crystal	space group	method	result
BaSrPb2S4	P2/m	LDA	ΔEf -1.42 eV atom⁻¹
TaCu5	P4/mmm, #123	MACE-MPA-0 (machine-learned potential)	elastic modulus C44 85.90 GPa; isotropic Poisson ratio (VRH) 0.340; vL (polycrystal) 4.219 km s⁻¹; polycrystalline transverse sound velocity 2.076 km s⁻¹; Debye temperature (elastic) 295.0 K